r2SCAN meta-GGA predicts that Co<sub>4</sub>FeIn<sub>5</sub> [P4/mmm, tetragonal] has a formation energy of 0.19 eV per atom. GGA-PBEsol predicts that Co<sub>2</sub>ZnZr [Fm-3m, cubic] has a formation energy of -0.31 eV per atom. rMS-RPBEl predicts that Al<sub>2</sub>As<sub>3</sub>In<sub>2</sub>P [Cmmm, orthorhombic] has a formation energy of -0.06 eV per atom. r2SCAN meta-GGA gives CoSe<sub>8</sub>V<sub>4</sub> [C2/m, monoclinic] a formation energy of -0.83 eV per atom.